Formula	Symmetry	Theory	Result	experimental value
rhombohedral perovskite barium cerate	-	HSE06+D3	formation energy -3.33 eV per atom	BaCeO3 (perovskite, Pnma): formation enthalpy -1688.6 kJ/mol (powder, 298 K, solution calorimetry)
rhombohedral Cu6 S42 Si5 Y18 Zr1	R3	r²SCANh	formation energy -1.83 eV per atom	-
ZrPtGa	Pnma	r²SCAN	shear modulus 60 GPa; Young's modulus 162 GPa	-
Ca3Bi2Te6	R-3m	r²SCAN+rVV10	formation energy -1.16 eV per atom	-